DFT results

## HfZr2Ni4Bi4 (I-42m)
r²SCAN results
max. longitudinal piezo coefficient e: 0.15 C/m2
maximum longitudinal piezoelectric strain coefficient: 1.4 pC/N
maximum shear piezoelectric charge constant: 2.6 pC/N
hydrostatic d coefficient magnitude: 0.0 pC/N
maximum longitudinal piezoelectric voltage coefficient g33*: 6.4 mV m/N
max. coupling kt²: 0.1 %

## α-BBO (BBO), hole carriers
HSE06 + spin-orbit coupling results
S (900 K, doping 1e+18 cm⁻³): 772 μV K⁻¹
S (900 K, doping 1e+19 cm⁻³): 574 μV K⁻¹
S (900 K, doping 1e+20 cm⁻³): 375 μV K⁻¹
S (900 K, doping 1e+21 cm⁻³): 173 μV K⁻¹

## La3Si6N11 (P4bm)
r²SCAN results
elastic modulus c11: 316 GPa
elastic modulus c12: 135 GPa
elastic modulus c13: 76.1 GPa
elastic modulus c33: 275 GPa
elastic modulus c44: 91.6 GPa
elastic modulus c66: 141 GPa

## YBO3 (yttrium borate) (R-3c), at 600 K
r²SCAN results
frequency at which the normalised accumulated lattice thermal conductivity for 100 nm crystallites reaches 50%: 96 1/cm
frequency at which the normalised accumulated lattice thermal conductivity for 100 nm crystallites reaches 90%: 245 1/cm

## CuP10 (P-1), electrons as charge carriers
HSE06 + spin-orbit coupling results
S (900 K, doping 1e+18 cm⁻³): -666 μV K⁻¹
S (900 K, doping 1e+19 cm⁻³): -468 μV K⁻¹
S (900 K, doping 1e+20 cm⁻³): -272 μV K⁻¹
S (900 K, doping 1e+21 cm⁻³): -91 μV K⁻¹

## Ag2MgSnTe4 (I-4)
r2SCAN+rVV10 results
specific heat at constant volume at 298 K: 0.222 J/(g K)

## Sr3Al2Ge2 (Immm)
HSE06 + spin-orbit coupling results
undoped Seebeck coefficient α at 300 K (scattering rate ∝ DOS): -14 μV K⁻¹
undoped Seebeck coefficient α at 600 K (scattering rate ∝ DOS): -9 μV K⁻¹
undoped Seebeck coefficient α at 900 K (scattering rate ∝ DOS): -3 μV K⁻¹

## BaIn2Te4 (Cccm), electrons as charge carriers
HSE06 + spin-orbit coupling results
peak thermoelectric power factor per relaxation time at 300 K for a thermopower magnitude of 100 μV/K or more: 2.2 ×10¹⁰ W/(m K² s)
peak thermoelectric power factor per relaxation time at 600 K for a thermopower magnitude of 100 μV/K or more: 15 ×10¹⁰ W/(m K² s)

## RbPt2Se3 (R-3m), electrons
HSE06 + spin-orbit coupling results
S (900 K, doping 1e+18 cm⁻³): -625 μV K⁻¹
S (900 K, doping 1e+19 cm⁻³): -427 μV K⁻¹
S (900 K, doping 1e+20 cm⁻³): -236 μV K⁻¹
S (900 K, doping 1e+21 cm⁻³): -79 μV K⁻¹

## Sm3NiGaS7 (P63)
r²SCAN results
vibrational free energy F_vib at T = 50 K: 36 meV per atom
vibrational free energy F_vib at T = 100 K: 32 meV per atom
vibrational free energy F_vib at T = 200 K: 15 meV per atom
vibrational free energy F_vib at T = 298 K: -12 meV per atom
vibrational free energy F_vib at T = 600 K: -138 meV per atom
vibrational free energy F_vib at T = 1000 K: -364 meV per atom

## Ca2CdTeO6 (P21/c)
r²SCAN results
highest phonon frequency ω_max: 728 1/cm
highest LO phonon frequency at Γ: 728 1/cm
⟨ωph⟩: 335 1/cm
equivalent Debye temperature for the first phonon frequency moment: 642 K
widest phononic band gap: 37 1/cm
ZPE: 62.3 meV per atom

## YMoN3 (C2/c)
r²SCAN results
highest phonon frequency ω_max: 1013 1/cm
highest LO phonon frequency at Γ: 1012 1/cm
⟨ωph⟩: 393 1/cm
equivalent Debye temperature for the first phonon frequency moment: 754 K
widest phononic band gap: 163 1/cm
ZPE: 73.1 meV per atom